Q: What does LDA give for Mg₆CdZnSe₈ (space group Cmmm) (under biaxial strain of +1% in the (100) plane)?
A: The cell volume per atom is 20.0 Å³ per atom.

Q: What does SevenNet-l3i5 (machine-learned potential) give for LaYSc₂O₆ (space group Pm)?
A: The cell volume per atom is 13.9 Å³ per atom.